Simulation summary

[HSE06 hybrid DFT] chalcopyrite AgAlS2 (I-42d), -1.2% biaxial strain in the (110) plane: calculated minimum vertical band gap = 3.223 eV, E_strain = 2.072 meV per atom, average in-plane stress (σxx + σyy)/2 (tensile > 0) = -1.266 GPa [experiment: unstrained AgAlS2 (chalcopyrite, I-42d): band gap 3.13 eV]
[HSE06+BSE] Ba2LuPO6 (Fm-3m): refractive index n at 589 nm with electron-hole interaction = 2.114
[r2SCAN meta-GGA] tetragonal CuGa3As2Te2 (P-4m2), (110)-plane biaxial strain: +0.5%: lattice strain Δd/d0 of the (110) planes = -0.478 %
[HSE06+D3(BJ)] monoclinic BiAs3S6 (P2_1/m): calculated Eg = 1.40 eV
[r2SCAN meta-GGA] tetragonal LiAgGa2S4 (I-42m) (remark: without LO-TO splitting): maximum zone-center phonon frequency (no LO-TO splitting) = 394 cm⁻¹
[r2SCAN meta-GGA] CaMg2Sb2O8 (P-3): average high-frequency dielectric constant = 2.829, static refractive index n(0) averaged over directions = 1.682, ne − no = 0.011
[DFT (PBEsol)] Hf2InC MAX phase, under 16 GPa: V/N = 15.7 Å³/atom
[r2SCAN-L] rhombohedral AgSn2 (R-3m): V/N = 26.2 Å³/atom
[HSE06 hybrid DFT] Mo4IrRh3 (I4/mmm): calculated Eg = 0.00 eV
[MACE-MPA-0 (machine-learned potential)] triclinic CsVTeSe2 (P-1): compression modulus = 11 GPa
[SevenNet-0 (machine-learned potential)] hexagonal Zn4InGaO7 (P6_3/mmc), (11-20)-plane biaxial strain: -2.4%: E_strain = 8.601 meV per atom, average in-plane stress (σxx + σyy)/2 (tensile > 0) = -4.536 GPa
[DFT (PBEsol)] tetragonal ordered Mg0.4Cd0.2Zn0.4Se (I-4m2): wavenumber of the lowest-lying optical phonon at the Brillouin zone centre (negative if imaginary) = 35.50 cm⁻¹, average high-frequency dielectric constant = 6.248, static refractive index n(0) averaged over directions = 2.500